Computed values

We ran PBE on Si replacing Ge (SiGe) (next to 3 Ag and 6 Y) in YAgGe (P31m, no. 157) (1 out of 9) and found that its electronic density of states near the Fermi level (within about 0.4 eV) is 0.185 states/eV per atom.
When a neutral interstitial C atom (C(i)) in rock-salt hafnium nitride (Fm-3m, no. 225) (32 atoms/cell) is calculated with PBE, the electronic density of states near the Fermi level (within about 0.4 eV) is 0.263 states/eV per atom.
We ran r²SCAN on Bi substituting for Pb in Li3Pb (Fm-3m) (1 in 8) and found that its electronic density of states near the Fermi level (within about 0.4 eV) is 0.303 states/eV per atom.
When Bi replacing Te (BiTe) (next to 3 Cd and 3 Mg) in ordered Cd0.2Mg0.8Se0.2Te0.8 (R-3m, no. 166) (1 out of 12) is calculated with optB88-vdW, the electronic density of states near the Fermi level (within about 0.4 eV) is 0.198 states/eV per atom.